Calculated properties

HfZnO3 (Amm2) | RPA@r2SCAN (remark: doubtful: it includes the strain energy of another functional's geometry) | formation energy: -2.54 eV/atom
Sc2TaNbO8 (P2) | DFT (LDA) (remark: doubtful: it includes the strain energy of another functional's geometry) | formation energy: -3.52 eV/atom
FeBiO4 (I41/a), at 3 GPa | DFT (r2SCAN) | lattice constant a: 5.073 Å | lattice constant c: 11.12 Å | density: 7.630 g/cm³ | mean distance to the nearest neighbour: 1.835 Å | shortest distance from Fe to its first shell of neighbours: 1.753 Å | longest distance from Fe to its first shell of neighbours: 1.753 Å
Rb2SiH5F (I4mm) | DFT (r2SCAN) | hole mass (harmonic mean over directions): 1.568 m_e | shear modulus (Hill average): 10.13 GPa | Young's modulus (Hill average): 25.93 GPa | elastic constant C11: 36.95 GPa | elastic constant C12: 12.89 GPa
Mn3U2Si (P6_3/mmc) | DFT (PBEsol) (remark: doubtful) | magnetic moment: 0.38 μB/atom
AuRh2Ge (Fm-3m) | vdW-DF3-opt2 (remark: doubtful: the cell is unstable against strain in DFT) | elastic constant C11: 236.7 GPa | elastic constant C12: 179.7 GPa | elastic constant C44: -33.36 GPa
CdAu2GeSe2Te2 (Fmm2) | PET-OMAD-S (machine-learned potential) | volume: 28.2 Å³/atom
Al2GaAs3 (P3m1), +2.4% (0001) biaxial strain | DFT (PBEsol) | volume: 23.8 Å³/atom
TiBa2OS3 (Immm) | DFT (r2SCAN) | density: 4.561 g/cm³ | mean distance to the nearest neighbour: 2.518 Å | lattice constant a: 3.986 Å | lattice constant b: 4.931 Å | lattice constant c: 16.11 Å | mean distance from the Ti site to its 2 nearest neighbours: 1.993 Å
As2SSe2 (C2/m), external pressure of 0.5 GPa | r2SCAN+D3(BJ) | hole mass (harmonic mean over directions): 0.439 m_e
YbKBr3 (Pm-3m), +1.5% biaxial strain in (111), no Poisson relaxation | hybrid DFT (HSE06) (remark: 4f levels left out) | calculated smallest direct gap: 5.279 eV | hole mass (harmonic mean over directions): 1.387 m_e | energy relative to the unstrained cell: 2.397 meV/atom | mean in-plane stress, positive in tension: 0.701 GPa
FeBa4 (Pm-3m) | HISS | volume: 56.5 Å³/atom
Sc3BiO6 (R-3), constrained to the YSc3O6 lattice | DFT (r2SCAN) | onset of strong absorption (10 per μm): 4.244 eV | reflectance at 589 nm: 15.32 % | refractive index at 589 nm: 2.286 | extinction coefficient at 589 nm: 0.000 | refractive index at 193 nm: 2.567 | extinction coefficient at 193 nm: 1.643
Ba6Ni5O15 (R32) | hybrid DFT (HSE06) | calculated band gap: 2.49 eV
InNi2PdSb (P3m1), +3% (0001) biaxial strain | PBEsol+DMFT | largest lasting moment of a d shell in the paramagnet: 0.110 μB | largest instantaneous moment of a d shell: 0.993 μB | mass enhancement of the quasiparticles: 1.336
C4H8N2O2Se (P-1), at 3 GPa | DFT (LDA) (remark: doubtful) | electron effective mass: 3.02 m_e
GaAg2Ca3 (P4/mmm) | OFR2 | calculated band gap: 0.00 eV
Cu2Zr8AsP (P4/m), external pressure of 5 GPa | DFT (r2SCAN) | lattice constant a: 6.443 Å | lattice constant c: 10.69 Å | density: 7.204 g/cm³ | mean distance to the nearest neighbour: 2.724 Å | shortest distance from Zr to its first shell of neighbours: 2.737 Å | longest distance from Zr to its first shell of neighbours: 3.484 Å
Ti2VTaSe8 (P-1), constrained to the TaVSn2Se8 lattice | SCAN+rVV10 | magnetic moment: 0.17 μB/atom
Ga3Np (P4/mmm), +1.5% axial strain in the [110] direction | hybrid DFT (HSE06) (remark: not the ground state) | magnetic moment: 0.00 μB/atom
AlFe2Si (P4/mmm) | r2SCAN-L | density of states within about 0.2 eV of the Fermi level: 0.891 states/eV per atom | mean Fermi velocity: 2.710 10⁵ m/s
V2Mo2C3 (R3m) | revTPSS | density of states within about 0.2 eV of the Fermi level: 0.585 states/eV per atom
Zn4CdS2Se3 (I-4m2) | DFT (PBEsol) | elastic constant C13: 56.53 GPa | elastic constant C33: 90.64 GPa | elastic constant C44: 36.02 GPa | Poisson's ratio (Hill average): 0.325 | longitudinal speed of sound in a polycrystal: 4.508 km/s | transverse speed of sound in a polycrystal: 2.295 km/s
Fe6HfGe6 (P6/mmm) | SCAN | magnetic moment: 1.03 μB/atom
Bi2SnBa (Cmcm), +3% biaxial strain in (100), no Poisson relaxation | DFT (r2SCAN) | density of states within about 0.2 eV of the Fermi level: 0.458 states/eV per atom | energy relative to the unstrained cell: 13.15 meV/atom | mean in-plane stress, positive in tension: 1.965 GPa
V5Au7 (C2/m) | DFT (r2SCAN) (remark: doubtful) | density of states within about 0.4 eV of the Fermi level: 0.723 states/eV per atom | spin polarisation near the Fermi level: 8.34 % | largest spin moment on one atom: 2.020 μB
SnCu6Rb2Ge (R3m) | DFT (PBEsol) | formation energy: 0.23 eV/atom
SnPbSTe (I-4m2) | PET-OMat-S (machine-learned potential) | volume: 30.3 Å³/atom
C2H6Cl2STe (P2_1) | rVV10 | volume: 15.1 Å³/atom
Ge2Bi2S5 (P-3m1), P-3m1 order with 14% unlike pairs | rev-vdW-DF2 | formation energy: -0.35 eV/atom
NTe (Cmcm), starting from the Cmcm structure | DFT (r2SCAN) (remark: doubtful: it includes the strain energy of another functional's geometry) | formation energy: 0.88 eV/atom
GaAu3Mn (P2_1/m), treated as non-magnetic | DFT (LDA) | density of states within about 0.2 eV of the Fermi level: 1.555 states/eV per atom